Simulation summary

RbNaCd₃O₄ (#8), bands: hse06, direction: fastest, kelvin: 600, field: 100, length: 50, alpha: 0.42; ensemble Monte Carlo (on r²SCAN's valleys corrected by HSE06, with an input set by hand) (remark: with an input chosen by hand); maximum drift velocity of electrons at 600 K: 1.584 10⁷ cm/s; field at which electrons reach 90% of their maximum velocity at 600 K: 200 kV/cm; drift velocity of electrons at 100 kV/cm and 600 K: 0.71 10⁷ cm/s; mean energy of electrons at 100 kV/cm and 600 K: 0.106 eV; mean velocity of electrons over their first 50 nm at 100 kV/cm and 600 K: 0.66 10⁷ cm/s; electron mobility along the field by Monte Carlo at 600 K: 71 cm²/(V s)
CaAl2Si2-type BaMg₂As₂ (#164); ensemble Monte Carlo (on r²SCAN's valleys corrected by HSE06); maximum drift velocity of electrons at 600 K: 0.669 10⁷ cm/s; field at which electrons reach 90% of their maximum velocity at 600 K: 120 kV/cm; electron mobility along the field by Monte Carlo at 600 K: 60 cm²/(V s); mean energy of electrons at 100 kV/cm and 600 K: 0.150 eV; mean velocity of electrons over their first 50 nm at 100 kV/cm and 600 K: 0.53 10⁷ cm/s; drift velocity of electrons at 100 kV/cm and 600 K: 0.53 10⁷ cm/s